We ran r²SCAN on Mg5SrP4 in P-3m1, trigonal and found that its Sr-projected ⟨ωph⟩ is 119 cm⁻¹, its Mg-projected ⟨ωph⟩ is 234 cm⁻¹ and its P-projected ⟨ωph⟩ is 243 cm⁻¹.
We ran r²SCAN on Au2MgF8 in P2_1/c, monoclinic and found that its Mg-projected ⟨ωph⟩ is 318 cm⁻¹, its Au-projected ⟨ωph⟩ is 147 cm⁻¹ and its F-projected ⟨ωph⟩ is 322 cm⁻¹.